Computed values

formula & symmetry & system & theory & remark & result \\
\hline
Zn4Ba3Ge2 (110) surface & #12 & 4.1 Å thin film & r2SCAN & - & vacuum work function 1.64 eV \\
Sn3Ir4La2Ge & #115 & neutral H_i center, supercell size: 30 atoms, reference: pure elements & HSE06 & doubtful: it includes the strain energy of another functional's geometry & formation energy E_f -0.21 eV \\